DFT results

When Mo2WC3 in R32 is calculated with DFT-r2SCAN, the electronic DOS in a window of about ±0.4 eV centered on the Fermi energy is 0.185 states/eV per atom.

When ordered W0.5Mo0.5SSe in Cm is calculated with PBE+D3(BJ), the volume per atom is 18.6 Å^3/atom.